{"compound": "La₆Ir₃O", "space_group": "Cmc2₁", "method": "r2SCAN", "average Bader volume of La [Å³]": 25.7, "average Bader volume of Ir [Å³]": 37.5, "average Bader volume of O [Å³]": 16.3}
{"compound": "ScNbRu₂", "space_group": "P4/mmm", "method": "r2SCAN", "average Bader volume of Sc [Å³]": 9.9, "average Bader volume of Nb [Å³]": 13.0, "average Bader volume of Ru [Å³]": 20.6}
{"compound": "KTl4Cl5", "space_group": "Immm", "method": "r2SCAN+rVV10", "average Bader volume of K [Å³]": 21.2, "average Bader volume of Tl [Å³]": 32.2, "average Bader volume of Cl [Å³]": 33.6}
{"compound": "Hf₄Zn₃Ga", "space_group": "Pmmm", "method": "r2SCAN", "average Bader volume of Hf [Å³]": 16.6, "average Bader volume of Zn [Å³]": 18.4, "average Bader volume of Ga [Å³]": 20.7}